First-principles data

low-density a-InGaZnO₄ model with ρ = 5.24 g·cm⁻³, H atom (neighbours Ga at 1.71 Å (which has 2 O), Ga at 1.77 Å (3 O); nearest O at 2.70 and 2.72 Å) at an O vacancy holding one H (charge 0; as H on metal; the missing O was bonded to 2 Ga and 1 Zn; nearest metals Ga at 1.7 Å, Ga at 1.8 Å, Zn at 3.1 Å, Zn at 3.4 Å and In at 3.8 Å) by r²SCAN (remark: not checked against measurements; a learned potential made the glass; this form is never the stable one in HSE06) => isotropic ¹H HFCC 100 MHz, ¹H hyperfine coupling tensor principal component (smallest in magnitude) 96.0 MHz, principal value of A(¹H) with the second-largest magnitude 99.0 MHz, largest-magnitude eigenvalue of the ¹H hyperfine matrix 105 MHz
Zr adatom on a free-standing 1H-MoS₂ monolayer with a nearest-neighbour S divacancy in the top layer, at the transition state for crossing the sheet by r²SCAN+rVV10 => atom height above the monolayer mid-plane 0.41 angstrom, Zr Bader charge 1.35 e, Zr magnetic moment (Hirshfeld) 0.00 Bohr magnetons, total magnetic moment 0 Bohr magnetons, shortest Zr–S distance d_min 2.48 angstrom, shortest Zr–Mo distance d_min 2.51 angstrom
Br₂ + Ga(OH)₂(SbH₂)(H₂O) → SbH₂Br + GaBr(OH)₂(H₂O) (in water), undissociated solutes at 1 mol L⁻¹ in pure water, no explicit solvent molecules by r²SCAN-D4/SMD//B3LYP-D4 (remark: checked against only a few measurements) => ΔG at 25 °C -260.2 kJ/mol
reaction O2* → 2 O* on Ir(111) precovered with 1.9 (MeCp) per nm², 1.61 nm² of surface per periodic cell by optB88-vdW//rev-vdW-DF2 (remark: the same calculation in rev-vdW-DF2 missed its lab check on clean surfaces' barriers; any barrier to entering the layer is left out) => transition-state energy referenced to the vapor-phase reactant -1.74 eV
adsorbate-free m-HfO₂(-111), etch step NF3(g) → F (on 1 Hf) + NF2 (on 1 Hf) (NF3 breaking its N-F bond), simulation cell with a 1.31 nm² cross-section parallel to the surface by transition-state theory on RPBE//r²SCAN+rVV10 (remark: not checked against measurements) => log10 of the rate in s⁻¹ at which a free site reacts over the barrier with the gas at 1 Torr, 25 °C -7.7, log10 of the rate in s⁻¹ at which a free site reacts over the barrier with the gas at 1 Torr, 250 °C -3.4, log10 of the rate in s⁻¹ at which a free site reacts over the barrier with the gas at 1 Torr, 600 °C -0.8
FSG (SiOF) with 7 at.% F (modeled as Si₃₆F₈O₆₈), reaction Si-O + HF → Si-F + H-O of one molecule with one Si-O bond, at one Si–O bond (1.62 Å) chosen for its low-lying transition state, where the attacked Si has 1 F and 3 O neighbors and the leaving O has 2 Si neighbors and a bond angle of 122° by rev-vdW-DF2 on r²SCAN+rVV10 geometries (remark: not checked against measurements; the glass is a bond-switching model) => energy of the molecular precursor state relative to the gas-phase molecule plus the empty glass -0.32 eV
Ge(GeH₃)(SiH₃)(OH)–SiH₃ + H2O (aqueous Ge–Si cleavage, SiGe cluster model), 3 additional explicit water molecules, pure water, direct pathway without an adduct by LC-ωPBE-D3(BJ)/SMD//B3LYP-D4 (remark: this method missed its lab check; the change with temperature is unreliable; ωB97M-V's barriers for Ge and SiGe are far above those from measured etch rates) => log10 of the pseudo-first-order Eyring rate constant per bond in s⁻¹ at 80 °C in pure water -14.5, log10 of the pseudo-first-order Eyring rate constant per bond in s⁻¹ at 160 °C in pure water -10.9
HfO₂ in the orthorhombic Pbcn structure with 12.5% Ga and 12.5% Ta substitution on the cation sublattice, zero pressure, one Hf₂₄Ga₄Ta₄O₆₄ SQS by r²SCAN (remark: not checked against measurements) => shortest pseudocubic lattice parameter 4.847 angstrom, median of the three pseudocubic lattice parameters 5.154 angstrom, longest pseudocubic lattice parameter 5.700 angstrom
hcp Zr (11-24)[1-100] symmetric tilt boundary by r²SCAN (remark: this method missed its lab check; a lower structure may exist; may depend on the cell's size) => excess energy of the grain boundary per unit area 0.494 J/m^2, V_xs/A 0.17 angstrom
Hf₀.₅Zr₀.₅O₂ in the monoclinic P21/c phase with cation-site fractions of 12.5% Al and 6.25% Ge and a compensating O-site vacancy fraction of 3.12%, zero pressure, one Hf₁₃Zr₁₃Al₄Ge₂O₆₂ SQS by LDA (remark: not checked against measurements) => ⟨ε_∞⟩ 4.85
m-HfO₂(001) on a-SiO₂, O atom (bonded to 1 Si at 1.69 Å and 2 Hf at 2.06 to 2.15 Å; 1.9 Å from the defect's centre; 0.2 Å into the monoclinic HfO2 from the interface) at an O vacancy (charge 0; 0.2 Å into the monoclinic HfO2 from the interface) in a stack by HSE06 (remark: one small model of the interface) => IAO-derived net atomic charge q(O) in the ground state -0.82 e
gaseous InCpCl2⁺, doublet, rearranged, cation of: dichloro(cyclopentadienyl)indium by ωB97X-D3(BJ) => distance between the closest pair of indium and carbon atoms 2.286 angstrom, distance between the closest pair of indium and chlorine atoms 2.251 angstrom
wurtzite ZnO with Be on 8.33% of the cation sites, (0001) film at -1% biaxial strain, one quasi-random Zn44Be4O48 cell, single domain by PBEsol (remark: not checked against measurements) => second-order elastic constant C11 215 GPa, second-order elastic constant C12 129 GPa, second-order elastic constant C13 114 GPa, second-order elastic constant C33 246 GPa, second-order elastic constant C44 38 GPa
gaseous YCl3(PH3), name: trichloro(phosphine)yttrium by r²SCAN-D4//ωB97X-D3(BJ) (remark: not checked against measurements) => vertical ionisation energy (VIE) 10.13 eV, adiabatic ionization energy (AIE) 9.40 eV, EA_vert 0.42 eV, adiabatic electron affinity EA_ad 1.07 eV, negative-ion vertical detachment energy 1.48 eV
NH₂/NH₃-terminated AlN(0001), with NH₂ on 3/4 and NH₃ on 1/4 of the topmost Al atoms, reaction N-H* + Ru(C6H6)(chd) → N-Ru(C6H6)(chd·H)* (Ru(C6H6)(chd) = (benzene)(1,3-cyclohexadiene)ruthenium), cell footprint 1.00 nm² by optB88-vdW//r²SCAN+rVV10 (remark: not checked against measurements; includes a surface proton's move; the polar slab has an unscreened field) => energy of the adsorbed products relative to the separated reactants, with surface annealing 0.44 eV
neon–rhodium neutral-atom pair in isolation, for the lowest-energy unrestricted determinant found by scalar-relativistic r²SCAN => net number of unpaired spins at a separation of 0.5 Å 1, net number of unpaired spins at a separation of 0.6 Å 1, net number of unpaired spins at a separation of 0.7 Å 1, net number of unpaired spins at a separation of 0.8 Å 1, net number of unpaired spins at a separation of 0.9 Å 1, net number of unpaired spins at a separation of 1 Å 1
(101)-oriented α-cristobalite SiO₂ with a single-silanol surface concentration of 4.9 × 10¹⁴ cm⁻², surface O atom (bonded to Si, and to Sn of the adsorbate; 0.3 Å below the adsorbate-free surface's top heavy atom) beside the adsorbed product of the step Sn-O-H* + Hf(NMe2)4 → Sn-O-Hf(NMe2)3* + HNMe2 (earlier: SnCl4 binds at O-H and loses Cl as HCl, then H2O replaces the grafted group's Cl with OH, releasing HCl (three times)), at a coverage of 0.61/nm² by HSE06 ΔSCF on r²SCAN+rVV10 geometries (remark: its lab check passed, but had no case like this; the product may have lower forms) => O 1s core-level binding energy (CLBE, from the surface's pre-adsorption vacuum level, aligned to one measured peak) 536.77 eV, O 1s chemical shift referenced to the substrate's own O 1s line -1.19 eV
gas-phase dissociative electron attachment e⁻ + InMe(NH3) → InMe⁻ + NH3 by B2GP-PLYP-D3(BJ)//ωB97X-D3(BJ) (remark: not checked against measurements) => reaction threshold energy from thermochemistry at 0 K 0.21 eV
4H-SiC, substitutional iridium impurity at the silicon site, h configuration on the Si sublattice, M(q = 0) = 1 μ_B, M(q = -1) = 2 μ_B by DD-r²SCAN (remark: such values missed their lab check) => relaxation energy in charge state 0, from the equilibrium geometry of charge state -1 0.30 eV, HR factor, q = 0, starting at the q = -1 geometry 3.9, effective phonon frequency ħΩ for charge state 0 in the 0/-1 configuration coordinate diagram 65 meV, relaxation energy in charge state -1, from the equilibrium geometry of charge state 0 0.30 eV, HR factor, q = -1, starting at the q = 0 geometry 3.9, effective phonon frequency ħΩ for charge state -1 in the 0/-1 configuration coordinate diagram 66 meV
near-interface N_O in an a-Al₂O₃/a-InGaZnO₄ stack, at a depth of 2.7 Å in amorphous InGaZnO₄ from interface 2 by r²SCAN (remark: one site in one model; shallow levels aren't counted; includes a wider rearrangement of the stack) => thermodynamically stable charge state with E_F at the valence band maximum of amorphous InGaZnO₄ 3 e, stable charge state with the Fermi level at the conduction band minimum of a-InGaZnO₄ -1 e
the Σ35 (513)[11-2] symmetric tilt grain boundary in rock-salt TaC by PBEsol + Landauer transport (remark: the same calculation in r2SCAN missed its lab check on pure metals' clean boundaries) => resistance-area product 1.13 fΩ m², mean reflection coefficient for electrons 54.9 %, Landauer conductance per unit cross-sectional area 0.4858 ×10¹⁵ S/m²
Si:ZrO₂, tetragonal P42/nmc, 6.25% cation-site substitution with 1.56% O-site vacancies that are not charge-compensated, zero pressure, one Zr₃₀Si₂O₆₃ SQS by LDA (remark: the same calculation in r2SCAN+rVV10 missed its lab check) => average clamped static dielectric constant 34.4, smallest principal value of ε_r^S (static) 28.1, intermediate principal static κ at fixed strain 33.2, highest principal static relative permittivity at constant strain 41.8
bond scission in CHNH₂* to give NH₂* and CH* on NiSi(010) with a mixed Ni–Si termination (axis convention b < a < c) by rev-vdW-DF2 => r(C···N) of the scissile bond in the transition structure 2.22 angstrom, ν_imag of the transition state (magnitude, slab frozen) 289 cm⁻¹, Bader charge on the adsorbate in the transition state (net) -1.40 e, ZPE(TS) − ZPE(reactant state) -0.13 eV
amorphous hydrogenated silicon carbonitride (a-SiCN:H) containing 21 at.% hydrogen (Si₄₆N₃₂C₂₆H₂₈ model), one Cl2 molecule, lowest-energy interstitial site of one cell, centre 1.98 Å from the nearest pristine host atom, shortest contact with the host Cl···H 2.28 Å by PBE0-D3(BJ) on r²SCAN+rVV10 geometries (remark: not checked against measurements; the glass is a bond-switching model; for the intact gas, which may also react with the glass) => solution energy (relative to the free gas, negative if bound) -0.43 eV
aqueous equilibrium [Ce(H2O)9]⁴⁺ + C2H3O2⁻ ⇌ [Ce(C2H4O2)(OH)(H2O)7]³⁺ + H2O, ligand, in any protonation state: acetate by ωB97M-V/C-PCM//B3LYP-D4 with no outer waters (remark: the same calculation in ωB97M-V/SMD missed its lab check) => log10 of the stability constant at 25 °C 29.9
beta-Ga₂O₃, interstitial hydrogen, charge +1, Cs symmetry, local vibrational mode: the 3rd highest of 3, a bend or wag of H across its bond to O by r²SCAN => H→D isotope shift of the defect's harmonic vibrational frequency -380.2 cm⁻¹, harmonic H/D frequency ratio with the defect's H replaced by D 1.385, harmonic wavenumber shift Δν for ¹⁸O-for-¹⁶O substitution at one oxygen atom 1.06 Å from the defect's hydrogen -1.8 cm⁻¹
aqueous ligand substitution [InF₃(H₂O)₃] + F⁻ → [InF₄(H₂O)₂]⁻ + H₂O by ωB97M-V/SMD//B3LYP-D4 with 12 explicit outer waters (remark: this method missed its lab check; the method's mean absolute error on like measurements is 1.8 log units) => log10 of the stability constant at 25 °C -1.4, standard molar Gibbs energy of reaction at 25 °C 7.8 kJ/mol
gas-phase dissociative ionization e⁻ + Ti(NEtMe)2 → Ti(NEtMe) + NEtMe⁺ (rearranged) + 2 e⁻ by B2GP-PLYP-D3(BJ)//ωB97X-D3(BJ) (remark: not checked against measurements; a ground state's spin is unsure) => reaction threshold energy from thermochemistry at 0 K 8.82 eV
Mn at the Σ3 symmetric tilt boundary with (112) boundary plane and [1-10] tilt axis in fcc Cu, A = 0.63 nm² per solute by PBEsol (remark: the same calculation in r2SCAN missed its lab check) => E_seg at the most favorable segregation site, relative to a substitutional site in bulk Cu (negative if bound) -0.09 eV
gaseous AlCl(NEt2), name: chloro(diethylamido)aluminium by B2GP-PLYP-D3(BJ)//ωB97X-D3(BJ) (remark: not checked against measurements) => vertical ionisation energy (VIE) 7.74 eV, adiabatic ionization energy (AIE) 6.45 eV, EA_vert 1.05 eV, adiabatic electron affinity EA_ad 1.68 eV, negative-ion vertical detachment energy 2.11 eV
fluorine adatom at the silicon-terminated (112) face of tetragonal WSi₂ by detailed balance with unit sticking on optB88-vdW//rev-vdW-DF2 (remark: the same calculation in rev-vdW-DF2 missed its lab check on binding energies) => log₁₀ of the desorption rate coefficient in s⁻¹ at 200 °C -44.9, log₁₀ of the desorption rate coefficient in s⁻¹ at 300 °C -34.5, log₁₀ of the desorption rate coefficient in s⁻¹ at 400 °C -27.2
gaseous MoCl2Br, name: bromodichloromolybdenum by ωB97M-V without VV10//ωB97X-D3(BJ) (remark: not checked against measurements) => electronic contribution to the mean static polarizability 13.6 Å3